compound & system & functional & result \\
\hline
C$_2$H$_4$(ads) on clean Ir(111) & molecular adsorbate, areal density 0.98 nm⁻² & vdW-DF2 & shortest C-Ir bond length between adsorbate and surface 2.21 Å \\
CH$_3$NC on the mixed aluminum/iridium-terminated IrAl (110) surface & - & rev-vdW-DF2 & minimum adsorbate–surface C–Ir distance 1.91 Å; longest C-N bond length in the adsorbate 1.41 Å; intramolecular C–H bond length of the adsorbed species 1.10 Å \\